{"formula": "SiH3OC(CH3)(CHC(CH3)(O)) adsorbed on Si-terminated PtSi(011) (axes b < a < c)", "xc": "rev-vdW-DF2", "remark": "this method missed its lab check; a lower, chelated state may have been missed", "adsorption energy, with more negative values meaning stronger binding [eV]": -2.52, "ΔE_form (ref. CH4(g), H2O(g), SiH4(g), H2(g)) [eV]": 2.63}
{"formula": "free-standing (-101) slab of monoclinic (P21/c) Hf0.5Zr0.5O2 with 8 cation layers", "case": "Hf and Zr in alternate planes, at +3% biaxial strain, bare", "xc": "r²SCAN+rVV10", "remark": "not checked against measurements", "γ_surf (mean of both faces, relative to the equally strained crystal) [J/m²]": 1.56, "total energy minus that of the strain-free bulk P21/c structure [meV per cation]": 525.0, "energy of the bulk counterpart under the same strain above the strain-free bulk P21/c phase [meV per cation]": 72.5, "magnitude of the vacuum potential step across the slab [eV]": 0.00}